First-principles data

crystal & space group & system & theory & remark & lowest zone-center optical phonon frequency (negative if imaginary) [cm⁻¹] \\
\hline
SnSi3 & P-4m2, #115 & lattice fixed to that of GeSi3 & DFT (PBEsol) & - & 33.75 \\
CdPb3TeSe3 & Cm & on the lattice of Pb3GeTeSe3 & MACE-MPA-0 (machine-learned potential) & - & 20.57 \\
SiGe & P-3m1, #164 & - & DFT (LDA) & - & 72.86 \\
Cu4NiCo2Ir & P4/mmm, #123 & - & PET-OMat-S (machine-learned potential) & - & 89.45 \\
SiGe2C & P-4m2, #115 & +1.5% [100] uniaxial strain, lateral dimensions fixed & PET-MAD-S 1.6 (machine-learned potential) & - & 143.2 \\
ZrFe2BaO6 & R3, #146 & - & rigid-ion Morse (force field) & - & 120.5 \\
HfSiTe & P4/nmm & - & DFT (PBEsol) & - & 69.29 \\
In3PSb2 & I-4m2, #119 & - & PBE+D3(BJ) & - & 33.44 \\
TiSrO3 & P4mm, #99 & - & DFT (PBEsol) & doubtful & -41.45 \\
cubic perovskite MoPbO3 & Pm-3m, #221 & - & PET-OMAD-S (machine-learned potential) & - & 31.64 \\
LiKTe & P4/nmm, #129 & - & DFT (PBEsol) & - & 67.91 \\
α-GaN & - & uniaxial [1-100] strain of -1% & GFN1-xTB (tight binding) & - & 97.21 \\
Li2GeO3 & Cmc21, #36 & +1% (010) biaxial strain, out-of-plane dimension fixed & rigid-ion Morse (force field) & - & 127.3 \\
GaInSSe & P3m1, #156 & (0001)-plane biaxial strain: +3.6% & DFT (LDA) & - & 20.89 \\
Co6MoW & P-6m2, #187 & - & PET-OMat-S (machine-learned potential) & - & 119.4 \\
WC-type MoN & P-6m2, #187 & - & DFT (PBEsol) & - & 506.4 \\
NbS2 & - & 2D sheet & DFT (PBE) & - & 206.9 \\
Nb3CN2 & P-3m1, #164 & - & MACE-MPA-0 (machine-learned potential) & - & -52.37 \\
HgCdSTe & P3m1, #156 & (0001)-plane biaxial strain: -0.5% & SevenNet-l3i5 (machine-learned potential) & - & 24.73 \\
ZnMg & P-6m2, #187 & (0001)-plane biaxial strain: +0.75% & DFT (PBEsol) & - & 154.7 \\
W2Ta3C5 & I4/mmm, #139 & - & PET-OMAD-S (machine-learned potential) & - & -33.12 \\
Zr2Nb2WRe & C2/m & - & SevenNet-l3i5 (machine-learned potential) & - & 80.57 \\
GaIn3SbP3 & R3m, #160 & - & DFT (LDA) & - & 53.53 \\
NiMnFe2B4 & Pm, #6 & - & MACE-MPA-0 (machine-learned potential) & - & 143.9 \\